Calculated properties

formula & system & theory & net rise of the CuBr over the first 160.56 fs [Å] & net rise of the CuBr over the first 195.42 fs [Å] & net rise of the CuBr over the first 228.86 fs [Å] & net rise of the CuBr over the first 269.75 fs [Å] & net rise of the CuBr over the first 311.6 fs [Å] & net rise of the CuBr over the first 371.39 fs [Å] \\
\hline
initially bare Cu(111), then modified (added Br: 6.1 per nm²) & recoil ejection of CuBr from the surface, kick along the outward normal to the group CuBr as a whole with ligands that it shared with its neighbours, which has 9 Cu-Cu and 2 Br-Cu bonds to the surface and whose Cu lies 2.03 Å below the highest atom, 0.66 nm² cell at 0 K, one trajectory after a recoil of 6.232 eV & r²SCAN molecular dynamics & 3.51 & 4.05 & 4.53 & 5.05 & 5.51 & 6.04 \\